Calculated properties

crystal	symmetry	case	theory	remark	result	lab value
SiI3At	Pmn21	at 4 GPa	mTASK	-	hole mass (harmonic mean over directions) 0.716 m_e	-
gold silver telluride AuAg$_{2}$Te$_{2}$	#12	-	DFT-PBEsol	-	mean distance from the Te site to its 4 nearest neighbours 2.802 Å	-
Mn$_{6}$Te$_{5}$S	#146	-	hybrid DFT (HSE06)	-	volume 23.8 Å³ per atom	-
barium strontium cobalt oxide BaSrCo$_{4}$O$_{8}$	#147	+3% uniaxial strain along [0001]	DFT-PBEsol	-	largest spin moment on one atom 2.040 μB; energy relative to the unstrained cell 3.888 meV/atom; uniaxial stress, positive in tension 3.107 GPa	-
U-Al compound UAl$_{3}$	#221	+2.25% uniaxial strain along [001]	PBEsol+SOC	not the ground state	density of states within about 0.2 eV of the Fermi level 1.611 states/eV per atom; largest spin moment on one atom 1.494 μB; largest orbital moment on one atom, in size 1.599 μB	-
Ca2CrP3	P-1	-	DFT (r2SCAN)	-	bulk modulus 52 GPa	-
GeC	#160	-	DFT-PBEsol	-	lowest optical phonon at the zone centre (negative if imaginary) 21.14 cm⁻¹	-
YSeH	#187	-	BEEF-vdW	-	onset of strong absorption (10 per μm) 2.986 eV; reflectance at 589 nm 29.84 %; refractive index at 589 nm 3.406; extinction coefficient at 589 nm 0.062; refractive index at 193 nm 1.718; extinction coefficient at 193 nm 2.299	-
aluminum boride AlB$_{2}$	#191	+3% uniaxial strain along [11-20]	DFT (r2SCAN)	-	density 3.099 g/cm³; mean distance to the nearest neighbour 1.941 Å; longest distance from Al to its first shell of neighbours 2.408 Å	unstrained AlB2 (P6/mmm): density 3.19 g/cm³ (298 K)
C$_{4}$N$_{5}$Se$_{3}$	#2	-	r2SCAN+D3(BJ)	-	volume 14.6 Å³ per atom	-
Ni2PtAl3	P3m1	+1% biaxial strain in the (10-10) plane, other dimensions held	PET-MAD-S 1.6 (machine-learned potential)	-	energy relative to the unstrained cell 2.942 meV/atom; mean in-plane stress, positive in tension 3.410 GPa	-
calcium mercury germanide CaHgGe	#62	-	hybrid DFT (HSE06)	-	density of states within about 0.4 eV of the Fermi level 0.166 states/eV per atom	-
BaBi2Al2O7	R32	-1% uniaxial strain along [0001]	M06-2X	-	computed band gap 7.38 eV	-
Mn-Pt-Pd-Ni compound MnPtPdNi	#10	-	DFT-PBEsol	-	net moment 1.27 μB per atom	-
MoFe4Au	F-43m	+2% biaxial strain in the (001) plane, other dimensions held	DFT (r2SCAN)	doubtful	net moment 1.41 μB per atom	-
CdFeC2O6	R-3	-	r2SCAN+rVV10	doubtful: it includes the strain energy of another functional's geometry	energy of formation -1.50 eV per atom	-